Formula, Symmetry, System, Functional, Remark, Result
HgCd2STe2, #156, "Bi_Te (next to 1 Cd and 3 Hg), substitution level 1/8", HSEsol, -, computed gap between the highest occupied and lowest unoccupied levels 0.000 eV
YInAlN3, #156, "Si_N (next to 3 Al and 3 Y), substitution level 1/12", r2SCAN meta-GGA, -, computed gap between the highest occupied and lowest unoccupied levels 0.000 eV
Mo2SSe2Te, #156, "neutral Te_i, 24-atom host supercell", DFT-LDA, -, computed gap between the highest occupied and lowest unoccupied levels 0.000 eV
Zn2InAl3O8, #8, "Cu_Zn (site 2 of 2), substitution level 1/4", HSE06 hybrid DFT, -, computed gap between the highest occupied and lowest unoccupied levels 2.567 eV; total magnetic moment per cell 1 μB; largest atomic spin magnetic moment 0.766 μB
Cd2HgZnTe4, #156, "neutral Hg_Cd (site 2 of 2), 32-atom host supercell", DFT (PBEsol), -, computed gap between the highest occupied and lowest unoccupied levels 0.139 eV
GaAlNP, #160, "Mg_Ga, x_Mg = 14.3%", HSE06 hybrid DFT, -, computed gap between the highest occupied and lowest unoccupied levels 0.000 eV
InGa3Te4, P3m1, "Fe substituting for Ga (site 1 of 3), 1 in 12", DFT-LDA, "doubtful: the moment doesn't fit the electron count, so bands are partly filled on this k-mesh", computed gap between the highest occupied and lowest unoccupied levels 0.000 eV
CdHg2Te3, #156, -, r2SCAN meta-GGA, -, computed gap between the highest occupied and lowest unoccupied levels 0.000 eV
InGa2AlSb4, Pmm2, -, DFT-LDA, -, computed gap between the highest occupied and lowest unoccupied levels 0.091 eV
Cd2ZnS3, #156, "As_S (next to 4 Cd), substitution level 1/12", r²SCANh, -, computed gap between the highest occupied and lowest unoccupied levels 0.000 eV
SnSi11, #156, "Sb_Si (site 7 of 11), substitution level 1/44", DFT (PBE), -, computed gap between the highest occupied and lowest unoccupied levels 0.000 eV
Cd2Hg3Te5, R3m, "Al substituting for Hg (site 3 of 3), 11.1% Al", DFT (PBEsol), -, computed gap between the highest occupied and lowest unoccupied levels 0.000 eV